Calculated properties

| formula | symmetry | system | functional | result |
|---|---|---|---|---|
| SbPSe3 | Cc | - | HSE | calculated direct band gap 1.71 eV |
| Mg3InAs3 | C2221 | - | r²SCAN | calculated Kane energy at the minimum direct band gap 2.74 eV; calculated absorption onset offset E_onset − Eg 0.09 eV |
| Li2MgPt | Fm-3m | - | GGA-PBE | D_calc 6.56 g/cc; energy above the lowest-energy combination of other phases 64 meV atom⁻¹; atomization energy per atom 3.03 eV per atom; electronic density of states at the Fermi level N(EF) 0.33 per eV per atom |
| Rh4AgIn24Sn4 | P4/m | wavelength: 633, thickness: 10 | r2SCAN, for the best-conducting or the mean polarisation | lowest plasmon excitation energy (polarization-averaged or polarized along the best-conducting direction) 12.16 eV |